a mean-field microkinetic model on r2SCAN+rVV10//rev-vdW-DF2 (worse than guessing on published processes) run on thermal (non-plasma) ALD of MoSi2 on Si-terminated h-MoSi2(10-11) using Mo(PF3)6, Si2Cl6 and H2 in sequence, doses: 10 Pa for 2 s then 100 Pa for 10 s then 100 Pa for 10 s, with 5 s purges (remark: this model missed its lab check; no growth of MoSi2; that may be false, as this functional puts deposition too far uphill) finished: net Mo growth per cycle at 400 °C = 0.00 atoms/nm², net Si growth per cycle at 400 °C = 0.00 atoms/nm²
a mean-field microkinetic model on RPBE//rev-vdW-DF2 (worse than guessing on published processes) run on thermal ALD of Mo5Si3 from MoH2Cp2 first and SiH3CH3 second, on an Si-terminated Mo5Si3(110) surface, doses: 10 Pa for 2 s then 100 Pa for 10 s, with 5 s purges (remark: this model missed its lab check; the model has no sink for the precursor's carbon, so any that stays limits growth; no growth of Mo5Si3, with solid C favoured; that may be false, as this functional puts deposition too far uphill) finished: net Mo growth per cycle at 100 °C = 0.00 atoms/nm², net Si growth per cycle at 100 °C = 0.00 atoms/nm², net Mo growth per cycle at 200 °C = 0.00 atoms/nm², net Si growth per cycle at 200 °C = 0.00 atoms/nm²
a mean-field microkinetic model on RPBE//rev-vdW-DF2 (worse than guessing on published processes) run on Mo growth on Mo(321) by thermal ALD, half-cycle A: Mo(CO)6, half-cycle B: CH3OH, doses: 10 Pa for 2 s then 100 Pa for 10 s, with 5 s purges (remark: this model missed its lab check; every site acts as a step edge in the model; the model has no sink for the precursor's carbon, so any that stays limits growth; saturation is unsure, as dense layers rebuild the surface; unlimited, CVD-like growth from an endless supply of gas, with solid Mo2C favoured; not yet steady) finished: net Mo growth per cycle at 400 °C = 410 atoms/nm²